Q: What does HISS+SOC give for a (001)-oriented surface of monoclinic Sn3AsTe2 in C2/m (6.6 Å film)?
A: The calculated band gap E_g is 0.0 eV.